| Formula | Symmetry | Method | Formation enthalpy [eV atom⁻¹] |
|---|---|---|---|
| O2S3Sb4 | P-1 | r2SCAN+rVV10 | -0.6 |
| niobium nickel aluminum nitride Nb3NiAl2N | Fd-3m | DFT (r2SCAN) | -0.8 |
| Ti2MoCo | Fm-3m | DFT (r2SCAN) | -0.2 |
| SrYNi2P2 | P-3m1 | DFT (r2SCAN) | -1.2 |
| intermetallic Rh3PtGa2 | P2/m | DFT (r2SCAN) | -0.5 |
| calcium manganese telluride CaMnTe2 | P-3m1 | r2SCAN+rVV10 | -1.2 |
| Fe6CoPt12 | R-3 | DFT (r2SCAN) | -0.3 |
| barium yttrium manganese oxide Ba4YMn3O12 | R-3m | r2SCAN+U | -2.7 |